Simulation summary

When the reactant complex of the gas-phase oxygen transfer Ir(MeCp) + N2O → IrO(MeCp) + N2 (triplet state) is calculated with r2SCAN-D4//ωB97X-D3(BJ) (remark: not checked against measurements; strong spin-orbit coupling is left out), the ΔH(298 K) relative to separated reactants is -161.0 kJ mol⁻¹.

We ran r2SCAN+rVV10 on the reaction SiH2Cl2(g) → SiH2Cl* + Cl* (dissociative adsorption) at the two atoms of one dimer (bare Si and bare Si) on H-terminated Si(001)-(2×1) apart from the reaction site, with one As atom in the nearest equivalent top-layer site not bonded to the reaction site (no H bonded to As, surface unit cell of 2.36 nm²) and found that its formed Si-Si bond length in the final state (FS) is 2.34 Å and its Cl-Si bond length of the newly formed bond in the product is 2.08 Å.

When an In atom (neighbours O at 2.09, 2.15, 2.21, 2.30 and 2.49 Å; H at 1.75 Å; nearest metal In at 3.12 Å; 1.75 Å from the defect) at interstitial H (charge -1; as H on metal; nearest metals In at 1.8 Å, In at 2.3 Å, In at 2.5 Å, In at 2.5 Å and In at 3.2 Å) in amorphous In2O3 is calculated with HSE06 ΔSCF on r2SCAN geometries (remark: not checked against measurements; a learned potential made the glass; usually not the lowest form at this charge; without the cell's charged background, about 0.2 eV higher per unit of positive charge), the ΔBE(In 3d) relative to the In mean in the defect-free film is -0.28 eV.

When MgPd5P in P4/mmm (single-crystalline, (110) top surface, in-plane current with I ⟂ [1-10], specularity parameter p = 0 at all surfaces) is calculated with r2SCAN + a Boltzmann size-effect model (remark: not checked against measurements; its bulk resistivity comes from a calculation that missed its lab check), the film resistivity ρ at t = 5 nm, T = 295 K is 15.7 μΩ-cm, the film resistivity ρ at t = 10 nm, T = 295 K is 12.5 μΩ-cm and the film resistivity ρ at t = 20 nm, T = 295 K is 10.7 μΩ-cm.